dangling bond on an Al atom bonded to three N, near Si3N4/polar-Al0.25Ga0.75N interfaces, 0.7 Å into the Al0.25Ga0.75N from interface 1, the metal face, (0001), of Al0.25Ga0.75N against Si3N4, total charge 0, reaction: Al-H + H′2 → Al-H′ + HH′
functional: r2SCAN+rVV10
remark: one path at one site in one model; more than one step, with one saddle converged; not checked against measurements
energy of the transition state relative to the neutral passivated site alone and H2 in the gas: 1.63 eV